Simulation summary

Formula & Case & Method & Remark & Result \\
\hline
unsupported (101) nanosheet comprising 5 cationic layers of t-ZrO2 (P42/nmc) & indexed on a 3.6 × 3.6 × 5.2 Å cell, at -3% biaxial strain, bare & r2SCAN+rVV10 & the same calculation in HSE06 missed its lab check; the k-mesh can miss a band edge & IP (bulk VBM, average of both sides) 7.86 eV \\
polar o-phase (Pca21) HfO2 (001) film with 6 layers of metal ions and vacuum on both sides & polar axis c, 1×2 cell, with 3 × (OH⁻ added on the positive face and H⁺ added on the negative face) per 52 Å² cell & r2SCAN+rVV10 & the same calculation in HSE06 missed its lab check; sensitive to the arrangement of H; the k-mesh can miss a band edge & ionisation energy from the bulk band edge (polarisation's positive face) 7.45 eV; bulk-based ionization potential (IP) of the negative polar face 6.72 eV \\